(100) PdRuO$_{4}$ surface (Cmmm), 9.5 Å thick by DFT (r2SCAN) => surface energy 1.48 J/m²
(110) Zn$_{2}$TiMg surface (Fm$\bar{3}$m), 6.7 Å thick by mBEEF (remark: doubtful: it includes the strain energy of another functional's geometry) => surface energy 1.32 J/m²
Ti4AuInC2 (P-6m2), (11-20) surface, 7.7 Å film by PET-OMat-S (machine-learned potential) => surface energy 2.03 J/m²
V7Mo2 (C2/m), (100) surface, 17.9 Å film by PET-OMAD-S (machine-learned potential) => surface energy 3.01 J/m²
(10$\bar{1}$0) Ag$_{2}$RhMg$_{3}$ surface (P$\bar{3}$m1), 7.8 Å thick by DFT (r2SCAN) => surface energy 1.28 J/m²
TaPd (P4/nmm), (100) surface, 8.2 Å film by hybrid DFT (HSE06) (remark: doubtful: it includes the strain energy of another functional's geometry) => surface energy 2.77 J/m²
(100) PtSbSe surface (Pmn2$_{1}$), 10.2 Å thick by DFT (r2SCAN) => surface energy 0.69 J/m²
Rb2CaZn2Se4 (C2/m), (010) surface, 4.1 Å film by DFT (r2SCAN) => surface energy 0.34 J/m²
(100) Zn$_{2}$BeMgO$_{4}$ surface (I$\bar{4}$2m), 11.0 Å thick by BEEF-vdW (remark: doubtful: it includes the strain energy of another functional's geometry) => surface energy 2.62 J/m²
(001) PbTe$_{2}$ surface (Pa$\bar{3}$), 11.4 Å thick by PET-OMat-S (machine-learned potential) => surface energy 0.16 J/m²
(100) SnNbHf surface (I4/mmm), 8.0 Å thick by SevenNet-0 (machine-learned potential) => surface energy 1.69 J/m²
(100) Pd$_{2}$Nb surface (I4/mmm), 8.4 Å thick by mBEEF (remark: doubtful: it includes the strain energy of another functional's geometry) => surface energy 2.26 J/m²
(110) CuNi$_{4}$Pt$_{5}$ surface (P4/mmm), 3.8 Å thick by DFT (LDA) (remark: doubtful: it includes the strain energy of another functional's geometry) => surface energy 2.88 J/m²
(100) OsThSi$_{3}$ surface (I4mm), 12.6 Å thick by MS-PBEl (remark: doubtful: it includes the strain energy of another functional's geometry) => surface energy 1.60 J/m²
FeP4 (C2221), (001) surface, 10.9 Å film by PBEsol+U (remark: doubtful: it includes the strain energy of another functional's geometry) => surface energy 1.38 J/m²
(110) Ag$_{3}$Sc$_{2}$ surface (I4/mmm), 7.4 Å thick by DFT (LDA) (remark: doubtful: it includes the strain energy of another functional's geometry) => surface energy 1.36 J/m²